DFT results

[an independent-particle absorption spectrum (r²SCAN, shifted to G0W0's gap)] trigonal RbTiIO6 (P312): calculated height of the onset of absorption above the band gap = 0.69 eV
[r²SCAN] orthorhombic MgZrGe (Pnma): density = 5.50 g/cm³, energy above competing phases = 59 meV/atom, cohesive energy = 4.32 eV/atom, states at Fermi level = 0.36 per eV per atom
[a learned potential, quasi-harmonic to first order, on a structure that the potential relaxed and DFT didn't] orthorhombic CeCr2B6 (Immm): mean linear thermal expansion at 300 K by a learned potential = 5.8 10⁻⁶/K, mean linear thermal expansion from 300 to 1000 K by a learned potential = 7.7 10⁻⁶/K, mean Grüneisen parameter at 300 K by a learned potential = 1.36, thermal pressure coefficient at 300 K by a learned potential = 3.89 MPa/K, thermal expansion along a at 300 K by a learned potential = 7.0 10⁻⁶/K, thermal expansion along b at 300 K by a learned potential = 7.8 10⁻⁶/K
[r²SCAN] LuCuTeSe (P3m1): net magnetic moment = 0.0 μB/atom
[r²SCAN+rVV10] orthorhombic ScSeI (Pmmn): formation energy = -1.7 eV/atom
[GGA-PBE] hexagonal LiRh6BP3 (P-6m2): formation energy = -0.6 eV/atom
[r²SCAN] orthorhombic CaTa2S4 (Imm2): net magnetic moment = 0.0 μB/atom
[GGA-PBEsol] AgZnScS3 (R3m): volume = 21 Å³/atom